Task: estimate the scalar-relativistic r²SCAN result for an isolated Sb⁰–Re⁰ atom pair (lowest-energy state found, with respect to the isolated atoms) (remark: not checked against measurements).
Answer: pair interaction energy at an interatomic distance of 0.9 Å 467.8 eV and pair interaction energy at an interatomic distance of 1 Å 297.2 eV